compound; symmetry; functional; computed band gap [eV]
Pb3ZrF10 (lead zirconium fluoride); Cmcm, no. 63; DD-r2SCANH with spin-orbit coupling; 7.35
Cs2SiTe4Zn; C222, no. 21; HSE06; 1.20
CsIO4; I41/a, no. 88; DD-RSH-CAM with spin-orbit coupling; 8.00
Cu2WS7; P21; r2SCAN+rVV10; 1.71
InNb6S8 (indium niobium sulfide); P-6, no. 174; r²SCAN; 0.00
CaBe2N2 (calcium beryllium nitride); I4/mcm, no. 140; HSEsol; 3.66
Lu2CoRhO6; P21/c; r2SCAN+U; 1.31
BrClOPb2; Cmme, no. 67; HSE06; 2.97